Computed values

## InTe, atomically thin sheet
PBE results
EA: 4.07 eV

## ZrS2, sheet, +0.75% biaxial strain in its plane
HSEsol results
EA: 5.03 eV